DFT results

When an ordered monolayer of the carboxylic acid C3H6O2 (R-COOH → RCOO* + ½ H2, R = ethyl) on bare (111)-oriented copper surface (4.55 molecules per nm², 1 per cell) is calculated with rev-vdW-DF2 (remark: this kind of calculation missed its lab check; such changes were mostly too negative), the work function change upon coating is -1.07 eV.